Computed values

Within r2SCAN, Ta$_3$SiS$_6$ [P6$_3$/mcm] is found to have a field gradient Vzz (Si) of 0.32 ×10²¹ V/m², a field gradient's asymmetry (Si) of 0.00, a field gradient Vzz (S) of 4.99 ×10²¹ V/m², a field gradient's asymmetry (S) of 0.33, a quadrupole coupling size (S) of 8.37 MHz and a highest NQR line (S) of 4.26 MHz.